{"formula": "InPd₄Y", "sg": "F4̄3m, #216", "xc": "r²SCAN", "plasma energy [eV]": 3.59, "vF,rms [×10⁵ m/s]": 4.33, "resistivity–mean free path product (ρλ) [×10⁻¹⁶ Ω m²]": 17.9}
{"formula": "VZr₂Si₂", "sg": "P4/mbm, #127", "xc": "r²SCAN", "plasma energy [eV]": 1.89, "vF,rms [×10⁵ m/s]": 2.04, "resistivity–mean free path product (ρλ) [×10⁻¹⁶ Ω m²]": 31.9, "lowest free-carrier plasma energy [eV]": 1.84, "highest plasma frequency ωp in any direction [eV]": 2.00, "figure of merit ρλ along the optimal transport axis [×10⁻¹⁶ Ω m²]": 28.1}
{"formula": "Al₂Pd₂La", "sg": "I4/mmm, #139", "xc": "r²SCAN", "plasma energy [eV]": 5.42, "vF,rms [×10⁵ m/s]": 5.81, "resistivity–mean free path product (ρλ) [×10⁻¹⁶ Ω m²]": 10.2, "lowest free-carrier plasma energy [eV]": 5.16, "highest plasma frequency ωp in any direction [eV]": 5.54, "figure of merit ρλ along the optimal transport axis [×10⁻¹⁶ Ω m²]": 9.44}
{"formula": "In₅AgTi₄", "sg": "P4/mmm, #123", "xc": "r²SCAN", "plasma energy [eV]": 2.71, "vF,rms [×10⁵ m/s]": 3.03, "resistivity–mean free path product (ρλ) [×10⁻¹⁶ Ω m²]": 22.4, "lowest free-carrier plasma energy [eV]": 1.34, "highest plasma frequency ωp in any direction [eV]": 3.18, "figure of merit ρλ along the optimal transport axis [×10⁻¹⁶ Ω m²]": 16.8}
{"formula": "Ga₂RuMg₈", "sg": "C2/m, #12", "xc": "r²SCAN", "plasma energy [eV]": 4.32, "vF,rms [×10⁵ m/s]": 5.98, "resistivity–mean free path product (ρλ) [×10⁻¹⁶ Ω m²]": 16.9, "lowest free-carrier plasma energy [eV]": 3.95, "highest plasma frequency ωp in any direction [eV]": 4.54, "figure of merit ρλ along the optimal transport axis [×10⁻¹⁶ Ω m²]": 15.1}
{"formula": "Ca6Sb3O2", "sg": "I4/mmm", "xc": "r²SCAN+rVV10", "plasma energy [eV]": 2.23, "vF,rms [×10⁵ m/s]": 3.20, "resistivity–mean free path product (ρλ) [×10⁻¹⁶ Ω m²]": 34.6, "lowest free-carrier plasma energy [eV]": 1.66, "highest plasma frequency ωp in any direction [eV]": 2.47, "figure of merit ρλ along the optimal transport axis [×10⁻¹⁶ Ω m²]": 27.7}
{"formula": "AlMo₂V", "sg": "Ama2, #40", "xc": "r²SCAN", "plasma energy [eV]": 2.32, "vF,rms [×10⁵ m/s]": 2.24, "resistivity–mean free path product (ρλ) [×10⁻¹⁶ Ω m²]": 22.7, "lowest free-carrier plasma energy [eV]": 2.21, "highest plasma frequency ωp in any direction [eV]": 2.41, "figure of merit ρλ along the optimal transport axis [×10⁻¹⁶ Ω m²]": 21.2}
{"formula": "HfCoNiSn", "sg": "F-43m", "xc": "r²SCAN", "plasma energy [eV]": 1.88, "vF,rms [×10⁵ m/s]": 2.37, "resistivity–mean free path product (ρλ) [×10⁻¹⁶ Ω m²]": 37.0}